First-principles data

With HISS, we obtain for Hg4SnSe4Te (I-4m2, tetragonal) a volume per atom of 31.7 A^3/atom.
Calculations on PbCdCu2S2Te2 (Fmm2, orthorhombic) (at p = 2 GPa) with SG4 yield a volume per atom of 24.8 A^3/atom.
With BEEF-vdW, we obtain for tetraarsenic triselenide (As4Se3) (R-3m, rhombohedral) (uniaxial [1-100] strain of +0.75%) a volume per atom of 24.7 A^3/atom.
Calculations on BaGaBi intermetallic (P3m1, trigonal) with r2SCAN yield a volume per atom of 34.0 A^3/atom.
With GFN1-xTB (tight binding), we obtain for the gallium aluminum phosphide GaAlP2 (R-3m, rhombohedral) (+3% biaxial strain parallel to (0001)) a volume per atom of 24.1 A^3/atom.
Calculations on AlGaB2N4 (Pm, monoclinic) (-1.5% biaxial strain parallel to (010)) with LDA yield a volume per atom of 7.9 A^3/atom.
Calculations on GaB3Sb4 (Pmm2) with PBEsol yield a volume per atom of 20.1 A^3/atom.
With PBEsol, we obtain for Ta2TiCo9 intermetallic (P-3m1, trigonal) a volume per atom of 11.4 A^3/atom.